Simulation summary

formula & symmetry & method & remark & result \\
\hline
CaRuCdH6 & Cm & MVS & doubtful & hole effective mass (harmonic mean over directions) 7.119 m0 \\
YBO2S & Cmc21 & DFT-r2SCAN & doubtful & hole effective mass (harmonic mean over directions) 0.957 m0 \\
RbKSe & F-43m & DFT (LDA) & doubtful & hole effective mass (harmonic mean over directions) 2.233 m0 \\
CaHe$_2$HfF$_6$ & Fm-3m & DFT-PBEsol & doubtful & hole effective mass (harmonic mean over directions) 4.564 m0 \\
CsBa$_2$TlI$_6$ & R3 & r²SCAN+D4 & - & hole effective mass (harmonic mean over directions) 2.766 m0 \\
MgPb$_2$SnTe$_3$S & Pm & DFT-HSE06 & - & hole effective mass (harmonic mean over directions) 0.121 m0 \\
VZnBr$_4$ & C2/m & r²SCAN+D3(BJ) & not the ground state & hole effective mass (harmonic mean over directions) 2.199 m0; largest local magnetic moment (spin contribution) 2.675 μB \\
Na$_3$PSe$_4$ & Pmn2$_1$ & DFT-r2SCAN & doubtful & hole effective mass (harmonic mean over directions) 2.258 m0 \\
Rb2NaInCl4 & P2/m & DFT-r2SCAN & - & hole effective mass (harmonic mean over directions) 1.571 m0 \\
RbInS2 & R-3m & AM05 & - & hole effective mass (harmonic mean over directions) 0.689 m0 \\
Hg$_2$Mg$_4$S$_3$Se$_3$ & P3m1 & PBEsol+D3 & - & hole effective mass (harmonic mean over directions) 0.301 m0 \\
Sc$_4$Se$_5$S & Fdd2 & DFT-r2SCAN & - & hole effective mass (harmonic mean over directions) 0.366 m0; Hill-averaged shear modulus G$_H$ 36.28 GPa; Young's modulus E in the Hill approximation 88.66 GPa; highest zone-center phonon frequency of the computed cell 309.5 cm^-1; ΔE$_{mix}$ vs. Fddd Sc$_2$S$_3$ and Fddd Sc$_2$Se$_3$ 3.290 meV/atom; Poisson's ratio (Voigt–Reuss–Hill average) 0.222 \\
AlNbO$_4$ & F-43m & DFT-PBEsol & doubtful & hole effective mass (harmonic mean over directions) 2.322 m0 \\
CsRb$_2$LaI$_6$ & R3 & r²SCAN+D3(BJ) & - & hole effective mass (harmonic mean over directions) 6.799 m0 \\
Zn2Cd2Se2TeS & P1 & DFT-r2SCAN & - & hole effective mass (harmonic mean over directions) 0.278 m0 \\
La3YO8 & Cm & r²SCAN+D3(BJ) & - & hole effective mass (harmonic mean over directions) 2.264 m0 \\
BeCdZnMgSe4 & I-4 & GLLB-SC & - & hole effective mass (harmonic mean over directions) 0.403 m0 \\
SrAl2O4 & Pnma & DFT-PBEsol & - & hole effective mass (harmonic mean over directions) 1.160 m0; Hill-averaged shear modulus G$_H$ 109.1 GPa; Young's modulus E in the Hill approximation 272.2 GPa; Poisson's ratio (Voigt–Reuss–Hill average) 0.247; v$_L$ (polycrystal) 8.211 km/s \\
AuAsO$_2$ & P2$_1$/m & OFR2 & - & hole effective mass (harmonic mean over directions) 0.973 m0 \\
Sr$_2$Ca$_2$Mg$_2$Sb$_3$As & Cm & DFT-PBEsol & - & hole effective mass (harmonic mean over directions) 0.292 m0; Hill-averaged shear modulus G$_H$ 22.68 GPa; Young's modulus E in the Hill approximation 56.30 GPa; highest zone-center phonon frequency of the computed cell 268.7 cm^-1; Poisson's ratio (Voigt–Reuss–Hill average) 0.241; v$_L$ (polycrystal) 3.989 km/s \\
Mg2HgI4 & R-3m & DFT-r2SCAN & - & hole effective mass (harmonic mean over directions) 1.915 m0 \\
La2Ge2S3OCl2 & Pm & DFT-PBEsol & - & hole effective mass (harmonic mean over directions) 1.675 m0 \\
Rb$_2$GaAlO$_4$ & I-4 & DFT-PBEsol & - & hole effective mass (harmonic mean over directions) 2.395 m0; Hill-averaged shear modulus G$_H$ 30.60 GPa; Young's modulus E in the Hill approximation 80.30 GPa; stiffness matrix element C11 147.4 GPa; stiffness matrix element C12 34.63 GPa \\
SrLuAgSe$_3$ & C2/m & DFT-r2SCAN & - & hole effective mass (harmonic mean over directions) 0.393 m0; highest zone-center phonon frequency of the computed cell 189.4 cm^-1 \\
ZrSi$_2$C$_3$ & Imm2 & DFT-PBEsol & doubtful: the gap is so narrow that the bands may be inverted & hole effective mass (harmonic mean over directions) 0.789 m0 \\
Mg$_3$Cd$_3$S$_5$Se & P3m1 & DFT-PBEsol & - & hole effective mass (harmonic mean over directions) 0.521 m0; Hill-averaged shear modulus G$_H$ 16.91 GPa; Young's modulus E in the Hill approximation 46.19 GPa; stiffness matrix element C11 81.94 GPa; stiffness matrix element C12 49.03 GPa \\
BaPbBiTaO$_6$ & Cm & DFT-r2SCAN & - & hole effective mass (harmonic mean over directions) 0.544 m0 \\
SrHe2TiF6 & Fm-3m & DFT (LDA) & doubtful & hole effective mass (harmonic mean over directions) 5.652 m0 \\
KBa$_2$InBr$_6$ & R3 & DFT-r2SCAN & - & hole effective mass (harmonic mean over directions) 4.506 m0 \\
Cs$_2$NaInI$_4$ & P2/m & mBEEF & doubtful & hole effective mass (harmonic mean over directions) 1.202 m0 \\
CsRbPb2I6 & Pmn21 & DFT-r2SCAN & - & hole effective mass (harmonic mean over directions) 0.923 m0; Hill-averaged shear modulus G$_H$ 6.30 GPa; Young's modulus E in the Hill approximation 16.28 GPa; highest zone-center phonon frequency of the computed cell 116.8 cm^-1; ΔE$_{mix}$ vs. Pnma CsPbI$_3$ and Pnma RbPbI$_3$ -0.094 meV/atom; Poisson's ratio (Voigt–Reuss–Hill average) 0.292 \\
Li$_4$CaP$_2$ & R-3m & GAM & - & hole effective mass (harmonic mean over directions) 0.439 m0 \\